DFT results

Formula	Symmetry	Case	Functional	Remark	Overall energy of reaction per atom etched [eV]
fluorinated (-111)-oriented slab of monoclinic HfO2 with 18.3 × 10¹⁴ fluorine atoms per cm²	-	reaction Hf* + 4 F* + 4 Hhfac(g) → Hf vacancy + Hf(hfac)4(g) + 4 HF(g) at a top Hf atom (originally bonded to 6 F; already out on the surface, 6.3 Å from its lattice site), in a rebuilt form of the surface, 1.31 nm² cell	HSE06-D3(BJ)//r2SCAN+rVV10	r2SCAN+rVV10 missed its lab check on which materials etch; the surface has many rebuilt forms, and lower ones may exist; the surface is metastable, as it has a lower form	1.94
HfF4(-111)	-	reaction Hf* + 4 F* + 2 H(Me2amd)(g) → Hf vacancy + HfF2(Me2amd)2(g) + 2 HF(g) (Me2amd = N,N'-dimethylacetamidinate) at a top Hf atom (originally bonded to 6 F), 1.78 nm² cell	r2SCAN+rVV10	this method missed its lab check on which materials etch	3.60
α-AlF3(11-20)	-	reaction Al* + 3 F* + 2 NH3(g) → Al vacancy + AlF3(NH3)2(g) at a top Al atom (originally bonded to 5 F), 1.39 nm² cell	ωB97M-V//r2SCAN+rVV10	not checked against measurements	1.34
GaF3 (bulk)	R-3c	etch reaction GaF3(s) + 2 Htfac(g) → GaF(tfac)2(g) + 2 HF(g) (tfac = trifluoroacetylacetonate)	rev-vdW-DF2//r2SCAN+rVV10	only r2SCAN+rVV10 has a lab check's verdict	1.44
amorphous ZrF4 model	-	reaction Zr* + 4 F* + 4 Ga(NMe2)3(g) → Zr vacancy + Zr(NMe2)4(g) + 4 GaF(NMe2)2(g) at a top Zr atom (originally bonded to 6 F), 1.39 nm² cell	ωB97M-V//r2SCAN+rVV10	r2SCAN+rVV10 missed its lab check on which materials etch; one site of one small amorphous model	5.11
bulk ScF3	Pm-3m	etch reaction ScF3(s) + PEt3(g) → ScF3(PEt3)(g)	ωB97M-V//r2SCAN+rVV10	only r2SCAN+rVV10 has a lab check's verdict	2.37
bulk CuCl2	C2/m	etch reaction CuCl2(s) + 2 H(Me2amd)(g) → Cu(Me2amd)2(g) + 2 HCl(g) (Me2amd = N,N'-dimethylacetamidinate)	HSE06-D3(BJ)//r2SCAN+rVV10	only r2SCAN+rVV10 has a lab check's verdict	2.64
SnF4(001)	-	reaction Sn* + 4 F* + 4 C2H6(g) → Sn vacancy + Sn(C2H5)4(g) + 4 HF(g) at a top Sn atom (originally bonded to 6 F), 1.65 nm² cell	r2SCAN+rVV10	this method missed its lab check on which materials etch	8.05